Calculated properties

ordered In0.125Ga0.75Al0.125N (space group Cm), [100] axis strained uniaxially by -3% | PBEsol | electron band mass: 0.17 m_0
GeSi2 (space group C2/c), -3.6% biaxial strain in the (001) plane, other dimensions held | PBE (remark: doubtful: the gap is so narrow that the bands may be inverted) | electron band mass: 0.25 m_0